Relaxed structures from a DFT study of interstitial H near the interface of HfO2/SiO2 on Si(110)

They can include metastable forms and reference structures, such as a clean host or a free molecule. Learned potentials proposed many of the starting structures, and made any amorphous part.

A periodic cell (H5Hf34O130Si122, charge -1), relaxed in r2SCAN:
291
Lattice="10.8885 0 0 0 11.549 0 -0.6497 0.8591 35.8661" pbc="T T T"
Si 2.403 5.855 0.159
Si 6.709 7.972 0.241
Si 2.543 9.866 0.247
Si 6.755 3.957 0.323
Si 8.018 5.995 0.257
Si 1.18 7.91 0.312
Si 7.907 10.031 0.324
Si 1.227 0.228 0.546
Si 6.497 0.369 0.504
Si 8.097 2.046 0.5
Si 2.585 2.134 0.45
Si 1.106 3.94 0.507
Si 3.927 5.963 2.064
Si 5.306 7.908 2.167
Si 3.887 9.801 2.214
Si 5.355 4.068 2.252
Si 9.332 5.976 2.254
Si 10.721 7.913 2.271
Si 9.328 9.85 2.254
Si 5.183 0.206 2.383
Si 10.761 0.171 2.436
Si 9.431 2.099 2.4
Si 3.932 2.18 2.355
Si 10.694 4.053 2.415
Si 2.591 5.984 4.096
Si 6.617 7.892 4.147
Si 6.641 0.187 4.227
Si 7.988 2.12 4.249
Si 2.544 2.162 4.249
Si 6.66 4.071 4.21
Si 8.009 5.995 4.197
Si 1.188 7.89 4.198
Si 2.564 9.796 4.187
Si 7.994 9.808 4.198
Si 1.246 0.19 4.29
Si 1.202 4.09 4.279
Si 5.278 0.202 6.133
Si 3.931 2.14 6.146
Si 5.289 4.064 6.122
Si 3.912 5.978 6.08
Si 9.36 5.985 6.131
Si 5.279 7.893 6.083
Si 10.741 7.892 6.141
Si 3.934 9.815 6.115
Si 9.367 9.814 6.129
Si 10.726 0.199 6.152
Si 9.371 2.138 6.172
Si 10.737 4.072 6.204
Si 1.23 0.198 8.026
Si 6.641 0.212 8.045
Si 2.574 5.954 8.048
Si 7.998 5.992 8.046
Si 6.622 7.899 8.008
Si 7.984 9.816 8.048
Si 2.566 2.145 8.063
Si 8.012 2.139 8.11
Si 1.184 4.053 8.148
Si 6.644 4.059 8.051
Si 1.232 7.898 8.055
Si 2.582 9.822 8.055
Si 9.445 5.955 9.896
Si 5.261 7.897 9.93
Si 10.697 11.741 9.865
Si 3.891 2.14 10.011
Si 9.44 2.162 10
Si 5.305 4.036 9.989
Si 3.926 5.955 10.003
Si -0.138 7.902 9.963
Si 3.911 9.829 10.021
Si 9.367 9.813 9.961
Si 5.268 11.758 9.951
Si -0.078 4.073 10.152
Si 1.13 11.745 11.749
Si 6.859 4.018 11.786
Si 8.097 5.993 11.781
Si 6.704 7.869 11.768
Si 6.678 11.765 11.818
Si 2.408 2.153 11.87
Si 1.253 7.867 11.871
Si 8.036 9.818 11.919
Si 8.116 2.051 11.954
Si 2.584 5.965 11.962
Si 2.511 9.849 11.961
Si 1.2 4.074 12.429
Si 5.4 4.082 13.53
Si 5.186 0.405 13.59
Si 3.87 2.313 13.64
Si 5.383 7.984 13.678
Si 4.101 9.907 13.727
Si -0.14 11.738 13.692
H 1.974 4.097 13.778
Si 4.09 5.984 13.807
Si 9.241 6.008 13.817
Si -0.086 7.778 13.775
Si 9.492 9.702 13.826
Si 9.18 1.903 14.115
Si 10.356 3.981 14.164
O 1.223 11.876 14.681
H 5.964 0.589 14.813
H 8.241 6.319 14.88
O 6.352 8.344 14.964
O 3.419 2.697 15.225
O 5.713 3.956 15.201
O 0.819 7.808 15.194
O 3.578 5.454 15.33
O 8.744 9.384 15.28
O 8.215 1.429 15.408
O 3.838 9.719 15.365
O 0.184 4.197 15.681
Si 4.195 4.01 15.865
Si 7.274 9.224 15.936
O 6.811 10.761 16.202
Si 1.239 11.546 16.247
O 0.412 10.163 16.405
Si 7.593 0.571 16.645
Si 0.906 8.629 16.569
Si 3.43 9.915 16.889
O 2.679 11.354 16.95
O 0.489 1.159 17.027
Si -0.16 4.491 17.207
O 2.401 8.684 17.197
O 7.212 8.453 17.35
O 9.388 5.398 17.379
O 6.52 1.421 17.546
O 4.139 3.932 17.469
O -0.067 8.028 17.691
O 8.778 11.662 17.667
O 1.046 5.239 18.009
O 10.388 3.172 18.084
O 4.517 9.916 18.099
Si 0.465 1.937 18.413
Si 8.632 5.764 18.731
O 7.04 5.88 18.675
O 1.929 2.331 19.015
Si 6.508 1.808 19.123
O 8.971 7.338 19.192
Hf 6.844 7.944 19.175
Si 10.474 8.008 19.244
Hf 3.646 3.724 19.346
O 7.304 3.171 19.365
Hf 9.123 11.143 19.507
Si 1.241 5.544 19.608
O -0.104 1.017 19.662
O 4.762 7.907 19.672
Si 4.211 9.483 19.65
O 4.999 2.06 19.773
O 2.829 5.585 19.845
O 7.704 9.631 19.886
O 7.256 0.622 19.992
O 0.578 6.985 20.001
O 10.374 9.446 19.986
O 8.992 4.997 20.115
O 2.716 9.802 20.128
O 0.577 4.373 20.502
O 5.011 4.781 20.525
Hf 6.989 4.561 20.74
O 5.212 10.129 20.747
O 6.69 6.728 21.03
Hf 1.608 1.483 21.076
O 2.991 2.967 21.153
Hf 4.481 6.644 21.416
Hf 6.9 10.765 21.601
O 9.028 11.298 21.551
O 3.171 12.037 21.789
Hf 10.092 4.67 21.937
Hf 4.587 2.111 21.978
O 3.079 7.971 22.024
O 0.718 11.209 22.003
O 6.386 3.064 22.074
O 9.54 7.446 22.107
Hf 2.48 10.006 22.136
Hf 9.985 9.435 22.238
O 8.066 5.028 22.552
O 7.786 9.216 22.605
O 5.653 12.012 22.631
O 9.441 2.877 22.69
O 1.009 2.173 22.836
O 3.389 5.584 22.806
Hf 7.723 7.132 22.819
O 0.512 5.556 23.013
O 0.938 8.79 22.951
O 5.593 7.409 23.114
Hf 10.133 0.883 23.23
Hf 1.777 6.99 23.458
O 3.749 2.895 23.735
Hf 7.578 2.919 23.753
O 3.777 10.031 23.758
O 8.231 0.983 23.906
O 9.788 10.495 23.903
O 5.97 4.695 24.454
Hf 4.003 4.833 24.535
Hf 4.865 8.503 24.623
O 6.278 10.136 24.634
Hf 4.963 11.687 24.577
Hf 1.899 2.3 24.745
O 6.044 1.885 24.798
O 8.325 6.744 24.764
O 3.317 7.139 24.846
O 0.181 1.151 25.015
O 3.121 0.774 25.262
O 2.067 4.283 25.275
O 0.673 6.822 25.371
Hf 8.27 10.555 25.405
O 7.953 3.531 25.653
Hf 7.141 5.46 26.017
O 5.857 7.097 26.006
O 9.708 9.233 26.013
Hf 9.786 7.353 26.129
O 8.863 12.042 26.494
O 3.882 5.423 26.649
O 4.498 9.25 26.606
O 5.261 11.818 26.641
Hf 6.44 2.354 26.741
Hf 1.737 5.684 26.804
O 1.59 2.057 26.89
O 7.363 9.839 27.071
Hf -0.115 12.077 27.05
O 4.391 2.577 27.179
O 8.567 6.151 27.339
Hf 3.249 0.804 27.414
O 6.223 4.286 27.408
O 1.732 10.847 27.378
Hf 4.449 7.349 27.462
O 0.131 4.674 27.566
O 2.436 7.555 27.61
Hf 5.723 10.214 27.924
O -0.135 7.423 27.994
Hf 1.11 9.05 28.262
Hf 4.386 4.188 28.417
O 6.799 1.659 28.525
O -0.44 1.763 28.489
O 2.446 4.566 28.478
O -0.516 10.458 28.463
Hf 1.028 3.05 28.706
O 5.351 8.508 28.942
Hf 9.763 5.681 28.981
O 4.889 6.066 29.029
O 4.291 11.449 29.02
O 2.628 1.844 29.266
O 8.018 11.301 29.644
O 8.244 4.631 29.732
Si 9.483 10.637 29.817
Si 7.298 1.169 29.968
O 0.183 4.349 30.129
O 1.727 8.984 30.072
O 4.687 3.302 30.301
O 9.169 9.163 30.297
Hf 4.099 1.151 30.599
O 8.337 2.198 30.626
Hf 5.346 7.218 30.639
O 9.74 6.747 30.651
O 6.025 0.919 30.924
O -0.495 11.468 30.855
O 7.214 7.522 31.048
Si 8.166 3.748 31.076
Si 8.773 7.903 31.202
O 3.983 8.408 31.368
Si 2.387 8.485 31.484
O 0.417 2.305 31.607
Si 0.048 3.893 31.699
Si 5.183 4.044 31.709
O 4.813 5.591 31.709
O 6.781 3.903 31.885
O 1.797 7.026 31.868
Si -0.236 0.889 32.107
O 9.387 4.082 32.112
O 3.279 11.757 32.107
O 1.107 4.65 32.651
O 8.997 8.362 32.736
O 1.978 9.493 32.667
O 4.41 3.079 32.787
O 9.271 1.114 32.908
Si 2.267 11.015 33.131
O 0.847 11.775 33.086
Si 1.288 6.196 33.152
O -0.184 6.633 33.62
Si 9.584 7.691 34.065
Si 4.349 3.043 34.424
O 2.275 6.42 34.438
Si 8.962 1.155 34.489
O 2.744 10.945 34.686
O 8.138 2.495 34.897
O 2.804 3.055 34.897
O 5.114 4.398 34.911
O 8.423 6.891 34.853
H 5.159 8.806 34.913
O 8.187 11.329 34.881
O 5.036 1.677 34.972
O -0.622 8.84 34.977
O -0.501 1.268 35.2
H -0.475 4.626 35.222

A periodic cell (H5Hf34O130Si122, charge +1), relaxed in r2SCAN:
291
Lattice="10.8885 0 0 0 11.549 0 -0.6497 0.8591 35.8661" pbc="T T T"
Si 2.405 5.856 0.139
Si 8.019 6 0.236
Si 6.71 7.974 0.223
Si 2.546 9.868 0.232
Si 6.76 3.961 0.312
Si 1.186 7.913 0.299
Si 7.904 10.033 0.31
Si 2.583 2.136 0.438
Si 1.23 0.229 0.536
Si 6.499 0.372 0.498
Si 8.099 2.049 0.488
Si 1.107 3.943 0.492
Si 3.933 5.967 2.048
Si 5.309 7.912 2.15
Si 5.36 4.074 2.243
Si 9.336 5.983 2.237
Si 3.891 9.804 2.202
Si 9.334 9.852 2.24
Si 3.939 2.185 2.34
Si 10.727 7.916 2.26
Si 5.184 0.208 2.377
Si 10.765 0.172 2.426
Si 9.438 2.1 2.387
Si 10.693 4.059 2.398
Si 2.599 5.992 4.076
Si 6.624 7.899 4.127
Si 6.647 0.189 4.213
Si 7.989 2.123 4.229
Si 2.55 2.163 4.229
Si 1.216 4.094 4.249
Si 6.667 4.077 4.198
Si 8.012 6.002 4.177
Si 1.196 7.895 4.182
Si 2.572 9.799 4.174
Si 8.001 9.811 4.181
Si 1.254 0.191 4.274
Si 5.288 0.203 6.12
Si 10.733 0.2 6.132
Si 3.945 2.141 6.117
Si 9.376 2.133 6.148
Si 5.294 4.07 6.108
Si 3.926 5.988 6.054
Si 9.367 5.999 6.107
Si 5.288 7.902 6.062
Si 10.752 7.9 6.124
Si 3.94 9.82 6.102
Si 9.374 9.817 6.111
Si 10.726 4.075 6.152
Si 1.234 0.197 8.006
Si 6.649 0.205 8.033
Si 2.588 2.13 8.037
Si 1.237 4.059 8.048
Si 6.651 4.063 8.035
Si 2.593 5.982 8.026
Si 7.993 6.001 8.012
Si 1.236 7.915 8.041
Si 6.623 7.91 7.99
Si 2.597 9.831 8.048
Si 7.997 9.818 8.032
Si 8.008 2.137 8.079
Si 10.706 11.729 9.848
Si 10.687 4.086 9.926
Si 9.405 6.032 9.886
Si 5.28 7.917 9.922
Si 3.947 2.13 9.961
Si 9.402 2.113 9.999
Si 5.334 4.04 9.988
Si 3.963 5.96 9.968
Si -0.127 7.938 9.953
Si 3.915 9.838 10.022
Si 9.349 9.826 9.964
Si 5.303 11.742 9.956
Si 1.286 4.112 11.711
Si 1.111 11.737 11.744
Si 2.445 2.115 11.795
Si 6.854 4.028 11.814
Si 8.091 6.002 11.793
Si 6.702 7.887 11.777
Si 2.632 6.038 11.942
Si 1.24 7.902 11.873
Si 8.041 9.829 11.942
Si 6.668 11.771 11.86
Si 8.107 2.063 11.979
Si 2.537 9.866 11.979
H 0.399 3.844 13.156
Si 5.375 4.102 13.546
Si 5.152 0.446 13.621
Si 3.834 2.354 13.601
Si 5.387 8.017 13.687
Si -0.117 11.721 13.718
Si 4.088 6.015 13.813
Si 9.262 6.062 13.817
Si -0.045 7.809 13.812
Si 4.099 9.933 13.78
Si 9.484 9.699 13.858
Si 9.158 1.835 14.147
Si 10.194 3.991 14.389
O 1.242 11.883 14.684
H 5.87 0.73 14.865
H 8.26 6.294 14.895
O 6.373 8.316 14.96
O 3.253 2.797 15.11
O 5.608 3.952 15.217
O 0.851 7.824 15.214
O 3.483 5.481 15.281
O 8.744 9.356 15.295
O 8.181 1.426 15.413
O 3.861 9.716 15.403
O 0.177 4.206 15.754
Si 4.075 4.035 15.858
Si 7.265 9.216 15.961
O 6.798 10.765 16.133
Si 1.247 11.563 16.264
O 0.423 10.176 16.393
Si 0.916 8.646 16.605
Si 7.571 0.549 16.671
Si 3.444 9.936 16.934
O 2.693 11.378 16.945
O 0.488 1.188 17.012
O 2.41 8.708 17.224
Si -0.163 4.504 17.31
O 4 3.924 17.441
O 9.377 5.396 17.395
O 7.19 8.47 17.368
O 6.501 1.404 17.554
O -0.069 8.039 17.701
O 8.768 11.631 17.652
O 1.05 5.265 18.046
O 10.379 3.161 18.12
O 4.528 9.95 18.132
Si 0.465 1.922 18.435
Si 8.613 5.78 18.75
O 7.027 5.902 18.659
O 1.921 2.32 19.028
Si 6.495 1.81 19.139
O 8.971 7.348 19.194
Hf 6.828 7.95 19.22
O 7.289 3.179 19.35
Si 10.469 8.02 19.264
Hf 3.641 3.725 19.381
Hf 9.102 11.136 19.528
O -0.109 0.985 19.655
Si 1.251 5.57 19.656
O 4.755 7.921 19.68
Si 4.218 9.501 19.689
O 4.985 2.068 19.768
O 2.837 5.598 19.871
O 7.699 9.635 19.899
O 7.246 0.624 19.999
O 0.589 7.015 20.016
O 10.37 9.46 19.99
O 8.981 4.999 20.117
O 2.722 9.829 20.147
O 0.568 4.394 20.517
O 5.013 4.788 20.521
Hf 6.985 4.554 20.754
O 5.227 10.129 20.781
O 6.695 6.733 21.028
Hf 1.605 1.466 21.101
O 2.984 2.971 21.157
Hf 4.477 6.651 21.446
O 9.026 11.302 21.556
Hf 6.905 10.78 21.651
O 3.172 12.043 21.817
Hf 4.576 2.123 22.018
Hf 10.084 4.687 21.963
O 3.077 7.978 22.03
O 0.716 11.209 22.014
O 6.383 3.065 22.074
O 9.543 7.443 22.11
Hf 2.482 10.007 22.169
Hf 9.99 9.439 22.259
O 8.057 5.035 22.557
O 7.796 9.215 22.613
O 5.646 12.025 22.649
O 9.443 2.893 22.708
O 1.01 2.175 22.845
O 3.394 5.586 22.817
Hf 7.728 7.135 22.837
O 0.518 5.556 23.03
O 0.94 8.792 22.972
O 5.599 7.415 23.119
Hf 10.131 0.894 23.255
Hf 1.777 6.991 23.484
O 3.749 2.908 23.746
Hf 7.572 2.927 23.77
O 3.779 10.03 23.779
O 8.221 0.988 23.897
O 9.786 10.503 23.913
O 5.976 4.695 24.463
Hf 4.011 4.853 24.562
Hf 4.88 8.506 24.645
O 6.289 10.139 24.631
Hf 4.965 11.691 24.602
O 6.043 1.891 24.809
Hf 1.9 2.312 24.766
O 8.335 6.746 24.771
O 3.333 7.135 24.851
O 0.179 1.164 25.029
O 3.124 0.784 25.272
O 2.075 4.294 25.292
O 0.685 6.83 25.38
Hf 8.274 10.551 25.43
O 7.959 3.533 25.663
Hf 7.151 5.46 26.034
O 5.864 7.096 26.014
O 9.719 9.236 26.023
Hf 9.796 7.356 26.141
O 8.864 12.048 26.5
O 4.514 9.254 26.62
O 3.888 5.431 26.667
O 5.271 11.82 26.655
Hf 6.445 2.356 26.756
Hf 1.741 5.694 26.829
O 1.593 2.061 26.901
O 7.369 9.832 27.085
Hf -0.112 12.08 27.066
O 4.396 2.581 27.186
O 8.575 6.157 27.35
Hf 3.253 0.809 27.428
O 6.23 4.289 27.419
O 1.738 10.854 27.388
Hf 4.462 7.353 27.481
O 0.135 4.673 27.578
O 2.451 7.565 27.621
Hf 5.733 10.218 27.946
O -0.114 7.416 27.999
Hf 1.121 9.056 28.27
Hf 4.39 4.191 28.427
O 6.796 1.662 28.541
O -0.433 1.76 28.509
O 2.451 4.573 28.494
O -0.511 10.458 28.469
Hf 1.034 3.054 28.715
Hf 9.769 5.681 28.991
O 4.899 6.068 29.045
O 5.361 8.512 28.96
O 4.296 11.45 29.032
O 2.638 1.851 29.273
O 8.249 4.638 29.747
O 8.024 11.306 29.651
Si 9.485 10.635 29.82
Si 7.303 1.173 29.982
O 0.188 4.348 30.142
O 1.737 8.995 30.081
O 4.699 3.304 30.308
O 9.159 9.159 30.289
Hf 4.108 1.154 30.604
O 8.343 2.202 30.638
O 9.756 6.748 30.663
Hf 5.354 7.219 30.654
O 6.032 0.92 30.942
O -0.486 11.453 30.866
Si 8.171 3.751 31.088
O 7.222 7.511 31.072
Si 8.779 7.901 31.201
O 3.992 8.412 31.387
Si 2.397 8.491 31.489
O 0.426 2.302 31.62
Si 0.052 3.889 31.707
Si 5.193 4.049 31.711
O 4.816 5.593 31.727
O 6.789 3.906 31.903
O 1.805 7.029 31.869
Si -0.227 0.884 32.106
O 9.394 4.079 32.129
O 3.28 11.764 32.115
O 1.11 4.648 32.665
O 9.014 8.373 32.735
O 1.981 9.491 32.681
O 4.417 3.08 32.79
O 9.277 1.111 32.907
Si 1.3 6.196 33.146
Si 2.269 11.016 33.128
O 0.846 11.774 33.105
O -0.16 6.645 33.648
Si 9.594 7.698 34.058
Si 4.347 3.045 34.416
O 2.292 6.414 34.438
Si 8.959 1.156 34.477
O 2.754 10.948 34.69
O 8.432 6.892 34.849
O 8.131 2.494 34.891
O 2.803 3.057 34.895
O 5.105 4.399 34.923
H 5.147 8.812 34.906
O 8.186 11.33 34.879
O 5.029 1.68 34.982
O -0.634 8.848 34.992
O -0.517 1.277 35.217
H -0.49 4.623 35.223

A periodic cell (H5Hf34O130Si122, charge -1), relaxed in r2SCAN:
291
Lattice="10.8885 0 0 0 11.549 0 -0.6497 0.8591 35.8661" pbc="T T T"
Si 2.409 5.852 0.143
Si 8.021 5.986 0.248
Si 6.714 7.963 0.229
Si 2.547 9.86 0.24
Si 6.758 3.949 0.317
Si 1.184 7.906 0.305
Si 7.91 10.022 0.308
Si 2.588 2.125 0.438
Si 1.228 0.221 0.539
Si 6.499 0.359 0.488
Si 8.098 2.037 0.489
Si 1.113 3.933 0.476
Si 3.934 5.955 2.051
Si 5.359 4.058 2.245
Si 9.337 5.967 2.242
Si 5.313 7.899 2.156
Si 3.891 9.79 2.205
Si 9.334 9.839 2.239
Si 3.938 2.168 2.342
Si 10.728 7.902 2.264
Si 5.187 0.193 2.367
Si 10.767 0.159 2.429
Si 9.437 2.087 2.384
Si 10.699 4.043 2.379
Si 2.601 5.975 4.081
Si 6.626 7.881 4.136
Si 6.649 0.171 4.207
Si 2.552 2.146 4.237
Si 7.993 2.104 4.231
Si 1.214 4.077 4.234
Si 6.667 4.058 4.201
Si 8.016 5.983 4.185
Si 1.196 7.877 4.189
Si 2.573 9.781 4.179
Si 8.005 9.794 4.184
Si 1.254 0.174 4.281
Si 5.29 0.182 6.115
Si 10.739 0.179 6.145
Si 3.945 2.119 6.13
Si 9.379 2.114 6.149
Si 5.297 4.048 6.114
Si 10.736 4.053 6.139
Si 3.927 5.967 6.063
Si 9.368 5.973 6.116
Si 5.291 7.881 6.074
Si 10.752 7.877 6.133
Si 3.941 9.798 6.107
Si 9.375 9.796 6.117
Si 1.226 4.031 8.036
Si 6.651 4.037 8.044
Si 2.596 5.947 8.034
Si 7.997 5.975 8.026
Si 1.239 7.882 8.05
Si 6.625 7.881 8.008
Si 7.997 9.795 8.039
Si 1.242 11.723 8.021
Si 6.647 11.734 8.031
Si 2.592 2.113 8.053
Si 8.014 2.112 8.082
Si 2.6 9.798 8.055
Si -0.139 4.067 9.932
Si 9.419 5.98 9.89
Si 5.287 7.857 9.95
Si -0.174 11.719 9.865
Si 5.281 11.728 9.941
Si 3.914 2.114 10.013
Si 9.42 2.116 9.988
Si 5.33 4.011 9.997
Si 3.941 5.921 10.002
Si -0.123 7.897 9.965
Si 3.933 9.797 10.024
Si 9.371 9.798 9.959
Si 2.38 2.192 11.829
Si 6.889 4.003 11.799
Si 6.744 7.811 11.795
Si 1.14 11.739 11.757
Si 6.688 11.745 11.806
Si 2.542 5.915 11.926
Si 8.184 5.942 11.856
Si 1.253 7.858 11.886
Si 8.031 9.785 11.913
Si 8.129 2.028 11.971
Si 1.001 4.071 11.962
Si 2.527 9.838 11.956
Si 5.402 4.092 13.524
Si 5.17 0.422 13.557
Si 3.852 2.334 13.599
Si 5.38 7.982 13.676
Si 4.106 9.916 13.732
Si -0.152 11.644 13.691
Si 9.454 5.803 13.842
Si 4.058 5.975 13.762
Si -0.082 7.725 13.797
Si 9.479 9.626 13.809
Si 9.247 1.874 14.094
Si -0.119 3.765 14.222
H 1.083 2.864 14.362
O 1.205 11.718 14.691
H 5.92 0.671 14.791
H 8.427 6.098 14.898
O 6.327 8.322 14.985
O 3.394 2.719 15.177
O 5.676 3.991 15.201
O 0.809 7.876 15.219
O 3.496 5.439 15.261
O 8.732 9.338 15.27
O 8.239 1.464 15.389
O 3.857 9.75 15.371
Si 4.148 4.029 15.841
O 0.227 4.397 15.778
Si 7.26 9.23 15.932
O 6.829 10.788 16.146
Si 1.204 11.537 16.279
Si 7.603 0.599 16.616
Si 0.89 8.649 16.62
O 0.357 10.182 16.562
Si 3.427 9.94 16.891
O 0.496 1.226 16.985
O 2.659 11.368 16.959
O 2.407 8.705 17.197
Si -0.152 4.573 17.29
O 4.076 3.973 17.445
O 7.188 8.501 17.368
O 6.529 1.45 17.524
O 9.387 5.459 17.451
O 8.772 11.681 17.654
O -0.033 7.988 17.75
O 10.383 3.217 18.108
O 1.052 5.289 18.121
O 4.513 9.951 18.103
Si 0.46 1.974 18.392
O 7.025 5.928 18.703
Si 8.615 5.815 18.783
O 1.919 2.366 19.011
Si 6.5 1.847 19.101
O 8.955 7.388 19.241
Hf 6.825 7.99 19.194
Hf 3.624 3.762 19.339
Si 10.47 8.03 19.294
O 7.286 3.215 19.359
Hf 9.116 11.176 19.499
O -0.103 1.033 19.634
O 4.984 2.1 19.744
Si 1.235 5.588 19.711
O 4.741 7.939 19.677
Si 4.199 9.519 19.652
O 2.827 5.638 19.931
O 7.698 9.674 19.894
O 7.247 0.664 19.979
O 10.368 9.483 20.004
O 0.553 7.022 20.102
O 2.704 9.833 20.131
O 8.974 5.037 20.159
O 4.997 4.8 20.52
O 0.568 4.398 20.576
O 5.208 10.164 20.741
Hf 6.97 4.588 20.755
O 6.658 6.758 21.048
Hf 1.586 1.519 21.07
O 2.975 3.001 21.143
Hf 4.444 6.664 21.41
O 9.016 11.339 21.548
Hf 6.891 10.81 21.598
O 3.151 0.522 21.776
Hf 4.568 2.139 21.965
Hf 10.062 4.721 21.986
O 3.057 8.004 22.035
O 0.7 11.247 22.006
O 6.369 3.086 22.077
O 9.511 7.478 22.139
Hf 2.457 10.04 22.138
Hf 9.961 9.469 22.248
O 8.028 5.06 22.581
O 7.76 9.256 22.61
O 5.631 12.045 22.631
O 9.425 2.922 22.723
O 0.993 2.202 22.837
O 3.369 5.616 22.822
Hf 7.687 7.168 22.837
O 0.917 8.829 22.962
O 0.491 5.599 23.058
O 5.565 7.439 23.131
Hf 10.113 0.918 23.234
Hf 1.76 7.033 23.476
O 3.737 2.917 23.728
Hf 7.554 2.954 23.766
O 3.755 10.066 23.759
O 8.207 1.012 23.902
O 9.768 10.533 23.908
O 5.953 4.713 24.468
Hf 3.987 4.854 24.539
Hf 4.84 8.538 24.629
O 6.253 10.168 24.645
Hf 4.943 11.722 24.577
Hf 1.881 2.326 24.743
O 6.03 1.912 24.813
O 8.302 6.771 24.779
O 3.294 7.175 24.865
O 0.163 1.181 25.018
O 3.101 0.803 25.264
O 2.053 4.306 25.279
O 0.656 6.861 25.392
Hf 8.246 10.589 25.408
O 7.937 3.558 25.668
Hf 7.122 5.486 26.031
O 5.84 7.124 26.014
O 9.68 9.262 26.012
Hf 9.764 7.383 26.14
O 8.846 12.076 26.494
O 4.474 9.275 26.616
O 5.232 11.841 26.644
O 3.869 5.446 26.653
Hf 6.43 2.377 26.753
Hf 1.724 5.709 26.806
O 1.574 2.084 26.893
O 7.345 9.88 27.082
Hf -0.132 12.104 27.052
O 4.38 2.601 27.187
Hf 3.231 0.831 27.417
O 6.213 4.307 27.426
O 8.548 6.178 27.352
O 1.717 10.873 27.379
Hf 4.432 7.374 27.466
O 0.115 4.704 27.569
O 2.417 7.575 27.619
Hf 5.699 10.242 27.927
O -0.161 7.459 28.009
Hf 1.099 9.075 28.264
Hf 4.37 4.214 28.42
O 6.792 1.652 28.526
O -0.455 1.787 28.494
O 2.43 4.594 28.483
O 10.359 10.483 28.461
Hf 1.016 3.075 28.705
O 5.336 8.533 28.945
Hf 9.75 5.707 28.986
O 4.874 6.092 29.034
O 4.273 11.475 29.027
O 2.616 1.874 29.272
O 8.233 4.657 29.741
O 8.021 11.316 29.678
Si 9.488 10.658 29.826
Si 7.292 1.183 29.977
O 0.17 4.369 30.131
O 1.726 9.012 30.07
O 4.686 3.327 30.299
O 9.193 9.182 30.311
Hf 4.09 1.178 30.602
O 8.327 2.221 30.627
Hf 5.341 7.243 30.639
O 9.734 6.76 30.666
O 6.015 0.942 30.931
O -0.471 11.486 30.852
O 7.21 7.557 31.039
Si 8.16 3.769 31.082
Si 8.771 7.923 31.206
O 3.981 8.433 31.375
Si 2.384 8.508 31.48
O 0.418 2.326 31.611
Si 0.042 3.911 31.698
Si 5.182 4.066 31.708
O 4.813 5.613 31.713
O 6.778 3.923 31.896
O 1.798 7.044 31.856
Si -0.226 0.906 32.106
O 9.383 4.096 32.119
O 3.28 11.772 32.108
O 1.109 4.667 32.644
O 8.982 8.374 32.746
O 1.966 9.51 32.666
O 4.407 3.09 32.778
O 9.275 1.117 32.9
Si 1.294 6.213 33.139
Si 2.268 11.029 33.13
O 0.854 11.799 33.095
O -0.175 6.653 33.614
Si 9.583 7.696 34.064
Si 4.351 3.039 34.413
O 2.284 6.431 34.424
Si 8.96 1.151 34.478
O 2.752 10.947 34.684
O 8.432 6.878 34.85
O 8.133 2.49 34.884
O 2.807 3.042 34.887
O 5.112 4.392 34.909
H 5.16 8.797 34.904
O 8.185 11.323 34.864
O 5.042 1.671 34.956
O -0.63 8.843 34.984
O -0.511 1.262 35.205
H -0.458 4.616 35.184
